Simulation summary

Crystal  Case  Functional  Remark  Result
pristine α-quartz SiO2(0001) reconstructed to close the surface with siloxane bridges  reaction H2 → H* + H* (dissociative adsorption), computational cell spanning 1.44 nm^2  HSE06-D3(BJ)//r2SCAN+rVV10  another bond may react more easily; may be largely strain; one edge is a state of the slab's back  calculated final-state thin-slab band gap (products adsorbed, surface states included) 7.05 eV
hydrogen-terminated germanium (111) with one Ge-H bond per top-layer atom  etch step Br2(g) → Br (on a further Ge) + Br (on the site's own Ge), with the surface's Ge-Ge and Ge-Ge (the named bond) parted, and Ge-H formed (the first reaction of Br2 near the Ge-Ge back bond of (*Ge)3GeH), lateral cell size: 1.25 nm²  HSE06-D3(BJ)//r2SCAN+rVV10  its k-points omit Γ, so the gap may be too wide  calculated electronic band gap of the thin slab prior to the step, with surface states included 1.82 eV; slab HOMO energy vs. vacuum before the reaction step -4.86 eV; pre-reaction lowest unoccupied energy level of the slab with respect to vacuum -3.04 eV; calculated thin-slab band gap including surface states at the transition state 1.00 eV; calculated electronic band gap of the product-adsorbed thin slab, with surface states included 1.35 eV
fluorine-terminated silicon (111) with one Si-F bond per top-layer atom  etch step Cl2(g) → Cl (on a further Si) + Cl (on a further Si), with the surface's Si-Si and Si-Si parted, and Si-F formed (the first reaction of Cl2 near the Si-Si back bond of (*Si)SiF3; once the site has reacted with 2 F2), lateral cell size: 1.15 nm²  HSE06-D3(BJ)//r2SCAN+rVV10  an adsorbed atom starts beneath the surface; its k-points omit Γ, so the gap may be too wide  calculated electronic band gap of the thin slab prior to the step, with surface states included 1.94 eV; slab HOMO energy vs. vacuum before the reaction step -7.45 eV; pre-reaction lowest unoccupied energy level of the slab with respect to vacuum -5.51 eV; calculated thin-slab band gap including surface states at the transition state 1.22 eV
(0001)-oriented β-Si3N4 covered by NH2 and NH species at respective areal densities of 6.0 and 6.0 per nm²  etch step (*N)2Si(OH)2 + HF(g) → (*N)SiF(OH)2 + *NH (HF breaking the Si-N back bond; once the site has reacted with 1 H2O; the site also has a dative bond to *NH2), lateral cell size: 1.50 nm²  HSE06-D3(BJ)//r2SCAN+rVV10  -  calculated electronic band gap of the thin slab prior to the step, with surface states included 4.31 eV; slab HOMO energy vs. vacuum before the reaction step -5.00 eV; pre-reaction lowest unoccupied energy level of the slab with respect to vacuum -0.69 eV; calculated thin-slab band gap including surface states at the transition state 4.33 eV
dimerized Si0.5Ge0.5(100)-(2×1) with all dimer atoms singly capped by fluorine  etch step F2(g) → F (on a further Ge and a further Ge) + F (on the site's neighbour Ge), with the surface's Ge-Ge parted (the first reaction of F2 near the Si-Ge back bond of (*Ge)(*GeF)(*Si)SiF), near the site: one Ge that starts bonded to Si at 2.39, Ge at 2.44, Ge at 2.44 and Ge at 2.45 Å, 1.22 nm² cell  r2SCAN+rVV10  its k-points omit Γ, so the gap may be too wide; one random arrangement of the alloy  calculated electronic band gap of the thin slab prior to the step, with surface states included 1.41 eV; calculated thin-slab band gap including surface states at the transition state 0.43 eV; calculated electronic band gap of the product-adsorbed thin slab, with surface states included 1.26 eV